Simulation summary

| crystal | case | theory | remark | ¹¹⁵In quadrupole coupling C_Q (eQV_zz/h) [MHz] |
|---|---|---|---|---|
| amorphous InGaZnO4 | In atom (bonded to 5 O; 2.71 Å from the defect) at interstitial H (charge -1; as H on metal; nearest metals Ga at 1.6 Å, In at 2.1 Å, In at 2.7 Å, Zn at 3.3 Å and In at 3.4 Å) | HSE06 on r2SCAN geometries | such values missed their lab check, which had only other elements; a learned potential made the glass; usually not the lowest form at this charge | 422 |